{"compound": "CaSO4", "space_group": "F-43m", "method": "PBEsol+D3(BJ)", "mean electron effective mass [m_e]": 0.52}